Computed values

Formula  Space group  Functional  Calculated band gap with spin-orbit coupling [eV]
Zn2SnSb3  Cc  DFT-HSE06  0.00
Nb6ZnSn  Cmmm  DFT-r2SCAN  0.00
IrPtP  P2_1/c  DFT-HSE06  0.00
Li3Cm(BO3)2  P2_1/c  DFT-r2SCAN  3.68
Sn3TeS2  Immm  r2SCAN+rVV10  0.06
InNb4O5F  P4/mmm  DFT-HSE06  0.00
ScRh2Pt  P4/mmm  DFT-r2SCAN  0.00
Ta2WTe6  C2/m  DFT-HSE06  0.00
SrHfSb2  R-3m  DFT-HSE06  0.00
YAl4Sn  F-43m  DFT-r2SCAN  0.00
Sr3YTe4  Cmmm  r2SCAN+rVV10  0.00
K3Sc2PaSe6  C2/m  r2SCAN+rVV10  0.00
Ca4InSn3  Pmm2  DFT-r2SCAN  0.00
CaAu8Sn2  Immm  DFT-r2SCAN  0.00
TaNi2Te3  P2_1/m  DFT-HSE06  0.00
CrPt9Ga2  P4/mmm  DFT-r2SCAN  0.00
ThAg5  F-43m  DFT-r2SCAN  0.00
La2Rh2Sn  Immm  DFT-r2SCAN  0.00
ordered NaIn0.75Ga0.25S2  R-3m  DFT-HSE06  2.37
Pd12CuAu6  R-3  DFT-r2SCAN  0.00
Nb15W  Cmmm  DFT-r2SCAN  0.00
Cu2AlTeSe2  Cmc21  DFT-r2SCAN  0.00
Sr3Sn4  Cmcm  DFT-r2SCAN  0.00
BaLa2Te3  P-3m1  DFT-HSE06  0.00